Simulation summary

Calculations on Nb2V3Mo2 in R-3m with DFT (r2SCAN) yield a density of states within about 0.2 eV of the Fermi level of 1.171 states/eV per atom.

Calculations on the (100) LaIr2B2C surface in I4/mmm, no. 139 (7.7 Å thick layer) with vdW-DF-cx yield a density of states within about 0.2 eV of the Fermi level of 0.426 states/eV per atom.

Calculations on BaMnFeAs2 in I-4m2, no. 119 with r²SCAN+rVV10 yield a density of states within about 0.2 eV of the Fermi level of 0.689 states/eV per atom, a spin polarisation near the Fermi level of -28.52 % and a largest spin moment on one atom of 3.905 μB.

Calculations on the (110) surface of Sc3GaO in Cmcm (9.5 Å film) with DFT (r2SCAN) yield a density of states within about 0.2 eV of the Fermi level of 0.845 states/eV per atom.